{"formula": "BeCdZn2S4", "sg": "R3m, no. 160", "case": "+3% biaxial strain in the (0001) plane, other dimensions held", "xc": "HSE", "computed smallest direct gap [eV]": 2.840}
{"formula": "MgZnGe", "sg": "F-43m, no. 216", "xc": "PET-OMAD-S (machine-learned potential)", "bulk modulus [GPa]": 56}